Calculated properties

Calculations on Na4CdN2 (R-3m, rhombohedral) with HSE06 yield a theoretical Eg^dir of 1.204 eV.

With MACE-MPA-0 (machine-learned potential), we obtain for Mn6GaSn2Si3 (Cmmm, orthorhombic) a lowest q = 0 optical phonon frequency ν_opt (minus sign if imaginary) of 62.48 cm^-1.

Calculations on CuAu-type CuInSe2 (-1.5% isotropic strain within the (001) plane) with AK13 yield a theoretical Eg^dir of 0.514 eV. When unstrained CuInSe2 (chalcopyrite, I-42d) is measured, the band gap is 1.04 eV (300 K).

With r²SCAN-L, we obtain for Hf2Ti2O (P-3m1, trigonal) (keeping the Hf2Zr2O lattice) a DOS within ~0.2 eV of EF of 0.924 states/eV per atom.

With PET-MAD-S 1.6 (machine-learned potential), we obtain for FrCs3Cl4 (Cmmm, orthorhombic) a cell volume per atom of 43.4 A^3/atom.

Calculations on Pt2CuAl (P4mm, tetragonal) with EAM (force field) yield a cell volume per atom of 14.3 A^3/atom.

With EAM (force field), we obtain for Fe2Pd2Al (R-3m, rhombohedral) an elastic constant C44 of 34.79 GPa, a ν_VRH of 0.378, a polycrystalline longitudinal sound velocity of 4.620 km/s, a vt (polycrystal) of 2.049 km/s and a ΘD (elastic) of 288.8 K.

Calculations on Zn2Y2Cu2As3P (Cm, monoclinic) (+1% isotropic strain within the (001) plane) with r²SCAN yield a d_max from Y to its first coordination shell of 3.523 Å and a (001) out-of-plane strain of -1.017 %.